Calculated properties

According to PBEsol against the same structure relaxed again, D03-ordered triiron aluminide (compare: structure) has a PBEsol energy relative to the lower-energy structure in its trial report of 18 meV per atom.